Formula, Symmetry, Theory, Absorption of a small sphere in water (400 to 700 nm) [μm²/μm³], Absorption of a small sphere in water (700 to 1350 nm) [μm²/μm³]
Sc6CO2N3, C2/m, DFT (r2SCAN), 9.0, 22
Al₁₂NiLa₄, "Im3̄m, no. 229", DFT (r2SCAN), 11, 4.2
Au₂CuLi, "P4/mmm, no. 123", DFT (r2SCAN), 25, 1.4
LaNi2PtB, Imma, DFT (r2SCAN), 17, 4.6
Al₂SrH₂, "P3̄m1, no. 164", DFT (r2SCAN), 11, 2.1
Mg2Cu6P5, I4/mmm, DFT (r2SCAN), 7.7, 8.9
Ga₂Cu₂HfY, "P6̄m2, no. 187", DFT (r2SCAN), 19, 6.5
Y₆C₂Te₃S, "C2/m, no. 12", DFT (r2SCAN), 11, 9.1
Sn₂Ni₄MgY, "R3̄m, no. 166", DFT (r2SCAN), 24, 6.8
TiFeCoGe, F-43m, DFT (r2SCAN), 7.5, 4.5
BiGaIn₅, "P4/mmm, no. 123", DFT (r2SCAN), 6.8, 1.5
Y₃GeSe₂, "Immm, no. 71", DFT (r2SCAN), 14, 15